Calculated properties

1. ZrZn2Sr2N4 (space group R-3m, No. 166): hybrid DFT (HSE06) calculated band gap 1.76 eV